DFT results

| Formula | System | Functional | Remark | C_Q(⁷¹Ga) [MHz] |
|---|---|---|---|---|
| underdense amorphous InGaZnO4 of density 5.53 g/cm³ | Ga atom (bonded to 4 O; 3.09 Å from the defect) at an O vacancy holding one H (charge +1; as H on metal; the missing O was bonded to 1 In, 1 Ga and 1 Zn; nearest metals Ga at 1.7 Å, Zn at 2.0 Å, In at 2.3 Å, Ga at 2.8 Å and Ga at 3.3 Å) | LAK on r2SCAN geometries | such values missed their lab check; a learned potential made the glass; includes a lasting rearrangement of the glass | 13.4 |